DFT results

We ran HSE06 ΔSCF on r²SCAN+rVV10 geometries on a surface Hf atom (bonded to 6 O, and to Cl of the adsorbate; 1.1 Å below the adsorbate-free surface's top heavy atom) beside intact adsorbed TiCl4 on pristine monoclinic HfO<sub>2</sub>(001) (at a coverage of 0.95/nm²) (remark: its lab check passed, but had no case like this; the surface is metastable, as it has a lower form; its calibration, in a metal, may not carry over; at best metastable, as a reacted form is lower; less sure for a transition metal in a compound) and found that its binding energy E<sub>b</sub> of the hafnium 4f7/2 level with respect to the vacuum level of the surface without adsorbates (calibrated to one measured line) is 22.56 eV.